At the PBEsol on HSE06 geometries level, the nitrogen–hydrogen complex (N$_{\mathrm{O}}$–H$_{\mathrm{i}}$) in baddeleyite (ZrO$_{2}$) (charge -1, spin 1/2, on the O site with 3 Zr at a mean 2.09 Å, about C1 symmetry, nucleus: Zr with 7 O at 2.05 to 2.30 Å, 5.77 Å from the atom with the most spin) (remark: not checked against measurements; this charge is never the stable one) shows a ⁹¹Zr quadrupole coupling constant C$_{Q}$ of -24.1 MHz.